First-principles data

Task: estimate the r2SCAN meta-GGA result for ScZr₁₄Nb (Amm2, No. 38).
Answer: mean Bader atomic volume of scandium 13.5 Å³, mean Bader atomic volume of zirconium 23.2 Å³ and mean Bader atomic volume of niobium 31.0 Å³

Task: estimate the r2SCAN meta-GGA result for ZrFeB₄ (Pbam, No. 55).
Answer: worst-axis ρ0λ 37.9 ×10⁻¹⁶ Ω m²

Q: What does r2SCAN+rVV10 give for Cs₂KBr₃ (P3̄m1, No. 164)?
A: The electron DOS mass mde is 0.38 m₀, the NC (300 K) is 5.9e+18 cm^-3, the energy separation between the two lowest conduction bands is 1.22 eV, the hole effective mass is 5.2 m₀, the hole density-of-states effective mass is 7.2 m₀ and the Nv at 300 K is 4.8e+20 cm^-3.

Q: What does r2SCAN meta-GGA give for Ir-193 Mossbauer data on Y₈CoIr₂ (C2/m, No. 12)?
A: The Ir isomer shift δ (vs. Ir metal) is 3.00 mm/s.

Task: estimate the r2SCAN meta-GGA result for Hf₂CoAs₂ (P6₃/mmc, No. 194).
Answer: average Bader charge of Hf 1.66 e, average Bader charge of Co -0.50 e and average Bader charge of As -1.42 e

Q: What does r2SCAN meta-GGA give for Rb₂PaWO₆ (Fm3̄m, No. 225)?
A: The W 5d PDOS per atom integrated over occupied states is 3.3, the occupied W 5d band center relative to the Fermi level is -5.90 eV, the O 2p PDOS per atom integrated over occupied states is 4.8 and the occupied O 2p band center relative to the Fermi level is -4.94 eV.

Q: What does HSE06 hybrid DFT give for Li₂ZnRhF₈ (Cmmm, No. 65)?
A: The maximum absolute site-projected moment within Rh spheres is 0.61 μB.

Task: estimate the r2SCAN meta-GGA result for La2PtCu2 (C2/m).
Answer: mean Bader atomic volume of lanthanum 23.7 Å³, mean Bader atomic volume of platinum 26.9 Å³ and mean Bader atomic volume of copper 20.9 Å³